Q: What does vdW-DF give for tetragonal CuAgI2 [P-4m2] (remark: doubtful: the cell and its end members may not have kept one structure)?
A: The energy of mixing from CuI and AgI in the F-43m structure is 5.103 meV/atom.